Task: estimate the r²SCAN result for BaAuSi [Pmmm].
Answer: net spin moment 0.0 μB per atom

Task: estimate the GGA-PBEsol result for Sr2MgGe2O7 [P-421m].
Answer: net spin moment 0.0 μB per atom

Task: estimate the r²SCAN result for CsInSiF6 [F-43m].
Answer: net spin moment 0.0 μB per atom

Task: estimate the r2SCAN+rVV10 result for K2Te2S [Cc].
Answer: net spin moment 0.0 μB per atom

Task: estimate the r2SCAN+rVV10 result for nordenskiöldine (CaSn(BO3)2).
Answer: net spin moment 0.0 μB per atom

Q: What does r2SCAN+rVV10 give for Rb5TeCl3 [R3m]?
A: The net spin moment is 0.0 μB per atom.

Task: estimate the r²SCAN result for Ba2IrTaO6 [Fm-3m].
Answer: net spin moment 0.0 μB per atom

Q: What does r²SCAN give for KAsF6 [R-3]?
A: The net spin moment is 0.0 μB per atom.

Task: estimate the r²SCAN result for ThTcRuP2 [I-4m2].
Answer: net spin moment 0.0 μB per atom

Q: What does r²SCAN give for Co5Si2B [I4/mcm]?
A: The net spin moment is 0.6 μB per atom.

Task: estimate the r2SCAN+rVV10 result for LiSbF6 [R-3].
Answer: net spin moment 0.0 μB per atom

Q: What does r²SCAN give for CaBeGe [P4/nmm]?
A: The net spin moment is 0.0 μB per atom.

Q: What does r2SCAN+rVV10 give for Ni11In2Te4 [Amm2]?
A: The net spin moment is 0.0 μB per atom.

Task: estimate the r²SCAN result for ScHf2As3Se6 [P-31m].
Answer: net spin moment 0.0 μB per atom

Task: estimate the r²SCAN result for LuPdAs [P-62m].
Answer: net spin moment 0.0 μB per atom

Task: estimate the r²SCAN result for Rb2B9C2N7 [Amm2].
Answer: net spin moment 0.0 μB per atom